Simulation summary

At the r²SCAN level, an Al substitutional on Sn (site 1 of 2) in Sn$_3$InLa$_{12}$ (No. 123) (1 in 6) shows a DOS within ~0.4 eV of E$_F$ of 1.149 states/eV per atom.

According to HSE06, CuPt$_3$Mn(001) (No. 63) (5.8 Å film) (remark: not the ground state) has a calculated band gap E$_g$ of 0.00 eV.

According to rev-vdW-DF2, a neutral Al-on-Pd antisite in Mg3Pd4Al (I4/mmm) (32-atom cell, from the pure elements) (remark: doubtful: it includes the strain energy of another functional's geometry) has a ΔE$_f$ of 1.50 eV.

According to PBEsol, NaCl-type PuTe(110) (8.7 Å film) has a DOS within ~0.2 eV of E$_F$ of 4.361 states/eV per atom, a spin polarisation of the electronic states near the Fermi level of 95.82 % and a largest single-site spin moment (m$_{max}$) of 5.382 Bohr magnetons.

According to WC, CdMg$_3$B$_8$ (No. 191) has a DOS within ~0.4 eV of E$_F$ of 0.215 states/eV per atom.

At the MS-B86bl level, Pb4Cd3Te2SSe4 (Cm) (remark: doubtful: the gap is so narrow that the bands may be inverted) shows a CBM effective mass of 0.24 m_e.

According to HSEsol, a two-dimensional crystal of FeMnS$_2$ (No. 115) (1 layer) has a calculated band gap E$_g$ of 0.00 eV.

At the WC level, Al substituting for Pb in PbCdSn2Se4 (P-1) (1 in 4) shows a calculated maximum bandgap in the neighbourhood of the Fermi energy of 0.542 eV and a calculated highest occupied to lowest unoccupied eigenvalue gap of 0.000 eV.

According to PBEsol, a (100) film of Ti7Nb3 (about 13 Å thick (on the ordered crystal's own axes), with Mn for the outermost Ti) has a mean nearest-neighbour (NN) spacing of 2.553 Å, a vertical distance between the top and bottom atoms of 11.50 Å and a d$_{NN}$ between a substituted site and the rest of the film of 2.242 Å.

At the r²SCAN+D3(BJ) level, a two-dimensional crystal of CuClI (No. 12) (2 layers) (remark: doubtful) shows an electron work function of 5.85 eV.

According to PBEsol, a neutral vacancy on the O sublattice (site 3 of 3) in CuBaK$_2$N$_6$O$_{12}$ (No. 69) (44-atom cell) has a DOS within ~0.4 eV of E$_F$ of 0.099 states/eV per atom, a total spin moment per cell of 0.000 Bohr magnetons and a largest single-site spin moment (m$_{max}$) of 0.417 Bohr magnetons.

At the HSE06 level, a neutral Co interstitial in Ni$_4$CoFeS$_8$ (No. 119) (28-atom cell, from the pure elements) (remark: doubtful: it includes the strain energy of another functional's geometry) shows a ΔE$_f$ of 0.70 eV.